Ge(Si)–C(Si) in beta-Si₃N₄ (charge -1, spin 1/2, about C1 symmetry, nucleus: Si with 4 N at 1.73 to 1.77 Å, 2.99 Å from the atom with the most spin) was studied in r2SCAN on HSE06 geometries, where its net spin on the atom (in its Voronoi cell) equals 0.023 electrons.